Computed values

Compound, Case, Theory, Voronoi spin population of the atom [electrons]
diamond cubic Si, "As-vacancy complex (As_Si–V_Si), charge 0, spin 1/2, about Cs symmetry, nucleus: Si with 3 Si at 2.34 Å, with the most spin", PBEsol on HSE06 geometries, 0.399